Calculated properties

ωB97X-D3(BJ) run on gaseous Al(AsH3), name: (arsine)aluminium finished: R_Al–As = 2.696 Å